{"compound": "β-Si3N4(0001) with 6.0 NH2 and 6.0 NH per nm², after adding 2.7 HCl per nm²", "system": "one impact of a neutral 50 eV Ar atom, incident along the normal, on a line that passes 1.67 Å from Cl 1.9 Å above the top and 1.51 Å from H 0.5 Å above the top, slab at 0 K", "method": "r2SCAN molecular dynamics", "remark": "one trajectory, not a mean", "highest recoil energy among the slab's nitrogen atoms [eV]": 5.54, "highest recoil energy among the slab's hydrogen atoms [eV]": 2.90, "highest recoil energy among the slab's chlorine atoms [eV]": 4.90}